Simulation summary

DFT (LDA) gives LuAuAl (P31m) a near-Fermi-level density of states (DOS, window half-width ≈ 0.4 eV) of 0.501 states/eV per atom.
DFT (PBEsol) gives a (10-10) film of CrPdP (about 11 Å thick, with W for the outermost Cr) a nearest-neighbor distance averaged over all atoms of 2.357 Å, a thickness t measured between outermost atomic centres of 9.288 Å and a distance from a substituted site to the nearest host atom in the film of 2.358 Å.
DFT (r2SCAN) predicts that Y3ZnGa2 (P4/mmm) (remark: doubtful) has a near-Fermi-level density of states (DOS, window half-width ≈ 0.2 eV) of 0.456 states/eV per atom.
DFT (PBEsol) predicts that a neutral oxygen vacancy (next to 4 Sc) in YSc2O4 (Cmcm) (supercell size: 42 atoms, reference: pure elements) has a defect formation enthalpy ΔH_f of 6.29 eV.
PBEsol+DMFT predicts that a (110)-oriented surface of Cr3CAs (Cmcm) (8.4 Å slab) (remark: not the ground state) has a largest lasting magnetic moment of any d shell in the paramagnetic regime of 3.897 μ_B and a largest instantaneous d-electron local moment of 4.056 μ_B.
PET-OMat-S (machine-learned potential) predicts that Ba2SiTe4 (P21/m) has a formation enthalpy of -1.07 eV atom⁻¹.
r2SCAN+SOC predicts that a (001)-oriented surface of HfAuIn (Cmcm) (5.1 Å slab) (remark: doubtful: it includes the strain energy of another functional's geometry) has a surface formation energy of 1.43 J m⁻².
DFT (r2SCAN) predicts that Mg2Y3 (P4/mmm) has a near-Fermi-level density of states (DOS, window half-width ≈ 0.4 eV) of 1.145 states/eV per atom.
In experiments on LaCuO3 (R-3c), a = 5.499, c = 13.217 Å (trigonal). DFT (r2SCAN) gives LaCuO3 (R-3c) an a-axis lattice constant of 5.493 Å and a length of lattice vector c of 13.17 Å.
DFT (r2SCAN) gives a nickel-on-cobalt substitution (site 2 of 4) in TaNbW2Co8 (P3m1) (1/24 substitution) (remark: doubtful: the cells may be in different spin or electronic states, so their differences needn't come from the stated change) an energy of substitution of -0.14 eV.
DFT (PBEsol) gives the (11-20) surface of HgZnSSe (R3m) (8.1 Å film) a surface formation energy of 0.19 J m⁻².
hybrid DFT (HSE06) gives an antimony-on-tellurium substitution in CaAl2Te4 (I422) (1/16 substitution) (remark: doubtful) a computed largest energy gap near the Fermi level of 0.857 eV.
SevenNet-l3i5 (machine-learned potential) predicts that Zr3Mn2Au (P4/mmm) has a volume of 17.8 Å^3/atom.
vdW-DF2 gives a (110)-oriented surface of ordered Mg0.25Zn0.75O (Cmcm) (11.0 Å slab) an EA of 4.27 eV.
rMS-RPBEl gives a (001)-oriented surface of roterbärite (CuPdBiSe3) (13.3 Å slab) an IP of 4.86 eV.
DFT (PBEsol) gives a (010)-oriented surface of Sc5HfZn6 (Cmmm) (7.0 Å slab) a surface formation energy of 1.47 J m⁻².
N12 predicts that a neutral tellurium vacancy (site 2 of 2) in ordered Hg0.5Zn0.5Te (C222) (supercell size: 24 atoms, reference: pure elements) (remark: doubtful: it includes the strain energy of another functional's geometry) has a defect formation enthalpy ΔH_f of 1.80 eV.
DFT (r2SCAN) predicts that a (10-10)-oriented surface of Fe2Co3Ga (P-3m1) (10.3 Å slab) has a surface formation energy of 2.65 J m⁻².
hybrid DFT (HSE06) gives a titanium-on-tin substitution in ilmenite ZnSnO3 (1/8 substitution) an energy of substitution of -4.57 eV.
hybrid DFT (HSE06) predicts that a (11-20)-oriented surface of PbSnO3 (R-3) (10.9 Å slab) has a surface formation energy of 0.62 J m⁻².
DFT (r2SCAN) predicts that neutral titanium on the silicon site (3-fold site) in ScCoTiSi2 (C2/m) (supercell size: 30 atoms, reference: pure elements) has a defect formation enthalpy ΔH_f of 2.39 eV.
DFT (PBEsol) gives a (101)-oriented surface of Cr8Rh (I4/mmm) (8.1 Å slab) a workfunction of 4.14 eV.
hybrid DFT (HSE06) gives the (101) surface of Pt4NiAg (P4/mmm) (10.7 Å film) a near-Fermi-level density of states (DOS, window half-width ≈ 0.2 eV) of 0.371 states/eV per atom, a DOS spin polarization near E_F of -10.85 % and a maximum site-projected spin moment of 1.478 μ_B.
DFT (r2SCAN) gives Pb3PdO4 (I4/mmm) a reflectivity at 589 nm of 40.70 %, an index of refraction at 589 nm of 3.939, an extinction coefficient k at 589 nm of 1.476, an index of refraction at 193 nm of 1.630 and an extinction coefficient k at 193 nm of 1.805.